gas-phase reaction Al(dmap)Cl2 → AlHCl2 + CH3N(CH3)CH2C(CH3)O, dmap: 1-dimethylamino-2-propoxide | PBE0-D3(BJ) (remark: the same calculation in ωB97M-V missed its lab check on main-group barriers; the saddle lies below the separated products) | activation enthalpy at 298 K (one step): 239.6 kJ/mol | activation entropy at 298 K and 1 bar (one step): 4 J/(mol K)
the gas-phase addition MoO2F2 + H2 → Mo(OH)2F2 | CCSD(T)//ωB97X-D3(BJ) (remark: not checked against measurements; its basis overbinds saddles with such heavy atoms, so the barrier is probably too low) | activation enthalpy at 298 K (from separated reactants, singlet path): 200.5 kJ/mol
gas-phase reaction Al(N(CH3)2)2(Me-amd) → AlH(N(CH3)2)(Me-amd) + CH3NCH2, Me-amd: N,N'-dimethylacetamidinate | r2SCAN+rVV10//PBE0-D3(BJ) (remark: the same calculation in ωB97M-V missed its lab check on main-group barriers) | activation enthalpy at 298 K (one step): 194.9 kJ/mol
gas-phase reaction cyclo[C(CH3)CH2CH2CH2CH2CH] → cyclo[C(CH3)CHCH2CH2CHCH] + H2 | r2SCAN-D4//PBE0-D3(BJ) (remark: the same calculation in ωB97M-V missed its lab check on main-group barriers) | activation enthalpy at 298 K (one step): 234.5 kJ/mol
gas-phase reaction Si(nPr)(OMe)3 → SiH(OMe)3 + propene | PBE0-D3(BJ) (remark: not checked against measurements) | activation enthalpy at 298 K (one step): 312.8 kJ/mol | activation entropy at 298 K and 1 bar (one step): -27 J/(mol K)
gas-phase oxidative addition Pt(acac)2 + NH3 → PtH(acac)2(NH2), acac: acetylacetonate | r2SCAN-D4//ωB97X-D3(BJ) (remark: the same calculation in ωB97M-V missed its lab check on activation energies) | activation enthalpy at 298 K (from separated reactants, singlet path): 145.5 kJ/mol
gas-phase reaction SiCl(CH3)3 + SiH3OSiOSiH3 → Si(CH3)3(SiCl(OSiH3)2), second reactant: a molecular model of a twofold Si, which is a silylene; surface modeled: silica | PBE0-D3(BJ)//ωB97X-D3(BJ) (remark: not checked against measurements) | activation enthalpy at 298 K (from separated reactants, singlet path): 43.6 kJ/mol
WCl6 + SiH2I2 → WCl5I + SiH2ClI (gas-phase ligand exchange) | r2SCAN-D4//ωB97X-D3(BJ) (remark: not checked against measurements) | activation enthalpy at 298 K (from separated reactants, singlet path): 153.9 kJ/mol
the gas-phase reaction CH2CHCHCH2 → CH2CCCH2 + H2 | ωB97M(2)//PBE0-D3(BJ) (remark: the same calculation in ωB97M-V missed its lab check on main-group barriers) | activation enthalpy at 298 K (one step): 492.5 kJ/mol
homogeneous gas reaction SiH(CH3)3 + O → SiH(CH2)(CH3)2 + OH (abstraction by O) | PBE0-D3(BJ)//ωB97X-D3(BJ) (remark: the same calculation in ωB97M-V missed its lab check on activation energies) | activation enthalpy at 298 K (from separated reactants, triplet path): -1.3 kJ/mol
gas-phase reaction V(NtBu)(OtBu)3 → V(NtBu)(OH)(OtBu)2 + Me2C=CH2 | ωB97M(2)//PBE0-D3(BJ) (remark: not checked against measurements) | activation enthalpy at 298 K (one step): 224.6 kJ/mol
gas-phase reaction Hf(CH3)2Cp2 + Si(OH)2(OSiH3)2 → Hf(OSi(OH)(OSiH3)2)(CH3)Cp2 + CH4, second reactant: a molecular model of a geminal silanol; surface modeled: silica | PW6B95-D3(BJ)//ωB97X-D3(BJ) (remark: not checked against measurements) | activation enthalpy at 298 K (from separated reactants, singlet path): -6.4 kJ/mol
gas-phase oxidative addition MoCp(CO)(NO) + NH3 → MoH(NH2)Cp(CO)(NO) | r2SCAN-D4//ωB97X-D3(BJ) (ωB97X-V for some structures) (remark: the same calculation in ωB97M-V missed its lab check on activation energies) | activation enthalpy at 298 K (from separated reactants, singlet path): -15.7 kJ/mol
gas-phase reaction HfCl4 + cyclo[OSiH2OSiH2OSiH2OSiH2] → Hf(OSiH2OSiH2OSiH2OSiH2Cl)Cl3, second reactant: a molecular model of a siloxane ring of four Si; surface modeled: silica | r2SCAN-D4//ωB97X-D3(BJ) (remark: not checked against measurements; another of the model's groups binds in the highest saddle, which may lie too low) | activation enthalpy at 298 K (from separated reactants, singlet path): 35.7 kJ/mol
gas-phase reaction CH3OH → HCHO + H2 | r2SCAN-D4//PBE0-D3(BJ) (remark: the same calculation in ωB97M-V missed its lab check on main-group barriers) | activation enthalpy at 298 K (one step): 351.8 kJ/mol
gas-phase reaction Ir(MeCp)(chd) → IrH(chd) + cyclo[C(CH2)CHCHCHCH], chd: 1,3-cyclohexadiene | PBE0-D3(BJ) (remark: the same calculation in ωB97M-V missed its lab check on main-group barriers; the saddle lies below the separated products; a bond opens before this saddle, over an unknown barrier) | activation enthalpy at 298 K (one step): 198.7 kJ/mol | activation entropy at 298 K and 1 bar (one step): 4 J/(mol K)